MgZr12Al3 (P4/mmm) by r2SCAN meta-GGA => field gradient Vzz (Mg) 0.15 ×10²¹ V/m², field gradient's asymmetry (Mg) 0.00, quadrupole coupling size (Mg) 0.698 MHz, highest NQR line (Mg) 0.210 MHz
RaPa2N4 (Fd-3m) by r2SCAN meta-GGA => distance to the next valence band 0.00 eV
Ba2IrO5 (Pnma) by r2SCAN meta-GGA => gap slope with pressure -11.4 meV/GPa, theoretical gap slope with log volume 1.01 eV, log moment slope with log volume 0.24, hydrostatic bulk modulus 88.7 GPa
Mg2Pt3In (Cmmm) by r2SCAN meta-GGA => formation energy -0.81 eV per atom
RuGa2 (Fddd) by r2SCAN meta-GGA => energy above hull 0.0 meV/atom, cohesive energy 4.43 eV/atom, density 9.51 g/cm³
SmPdP (P63/mmc) by r2SCAN meta-GGA => states at the Fermi level 0.31 per eV per atom
NiCu (P63/mmc) by r2SCAN meta-GGA => reflectance (450 nm) 60 %, reflectance (550 nm) 64 %, reflectance (633 nm) 67 %, reflectance (650 nm) 67 %
SrAu2InAl (I-4m2) by r2SCAN meta-GGA => shear modulus 22.5 GPa, Young's modulus 61.1 GPa, Poisson ratio 0.36, density 8.92 g/cm³, hydrostatic bulk modulus 72.9 GPa, universal anisotropy index 0.36